First-principles data

Within TASK, Ge on Ga's site with added H near the interface of amorphous Al2O3 on amorphous InGa3Zn2O8 (2.1 Å into the amorphous InGa3Zn2O8 from interface 1) (remark: one site in one model; the glass itself may hold the carrier; includes a wider rearrangement of the stack; the same calculation in HSE06 missed its lab check) is found to have an ε(+2/0) − E_VBM, a-InGa3Zn2O8 of 2.12 eV.